Calculated properties

1. ordered AgSn₀.₅Si₀.₅Te₂ [#42], neutral Ag_Sn defect, vs. pure elements, 32 atoms/cell: r2SCAN E_f 0.26 eV
2. ordered Hf₀.₂₅Zr₀.₇₅S₁.₅Se₀.₅ [#1], neutral V_S defect (site 3 of 6), vs. pure elements, 24 atoms/cell: MACE-MPA-0+D3(BJ) (machine-learned potential) E_f 3.44 eV
3. Rb₃NbSeTe₃ [#160], neutral V_Nb defect, vs. pure elements, 32 atoms/cell: HSE06 (remark: doubtful: it includes the strain energy of another functional's geometry) E_f 3.20 eV
4. Ga₅AlN₃P₃ [#8], neutral Hᵢ defect, vs. pure elements, 36 atoms/cell: BEEF-vdW (remark: doubtful: it includes the strain energy of another functional's geometry) E_f 1.90 eV